rhombohedral LuLaP₂ (R3̄m), P2/m ordering, 50% unlike pairs by r2SCAN => energy relative to the R-3m order 0.003 meV/atom
cubic AgTi (Fd3̄m) by RPA@PBEsol (remark: doubtful: it includes the strain energy of another functional's geometry) => energy relative to the R-3m order 91.13 meV/atom
Ni2TeSe3 (C2/m) by r2SCAN+D3(BJ) (remark: doubtful: the cells may differ in a second way, such as a distortion that only some of them made, so their differences needn't come from the stated change) => energy relative to the R-3m order -35.41 meV/atom
Ca2BiI (R-3m), P2/m order with 50% unlike pairs by MACE-MPA-0 (machine-learned potential) => energy relative to the R-3m order 0.002 meV/atom
monoclinic Sb₂AsTe (C2/m), P2/m ordering, 50% unlike pairs by LDA (remark: doubtful: it includes the strain energy of another functional's geometry) => energy relative to the R-3m order -0.150 meV/atom
monoclinic ZrHf₃S₈ (P2/m) by HSE06+D3 => energy relative to the R-3m order -0.030 meV/atom
rhombohedral MgPbSSe (R3̄m), R3m ordering, 12% unlike pairs by HSE06 => energy relative to the R-3m order 3.968 meV/atom
monoclinic PdPt₃Se₈ (C2/m) by r2SCAN+D3(BJ) => energy relative to the R-3m order 0.118 meV/atom
tetragonal InGeTe₂ (P4/mmm) by WC (remark: doubtful: it includes the strain energy of another functional's geometry) => energy relative to the R-3m order 11.57 meV/atom
rhombohedral BiAu₂AgBa₄ (R3m), R3m ordering, 25% unlike pairs by PET-OMat-S (machine-learned potential) => energy relative to the R-3m order -0.815 meV/atom
orthorhombic BiTh (Imma) by WC (remark: doubtful: it includes the strain energy of another functional's geometry) => energy relative to the R-3m order -80.76 meV/atom
CaGeTe2 (P4/mmm) by PBEsol => energy relative to the R-3m order -12.57 meV/atom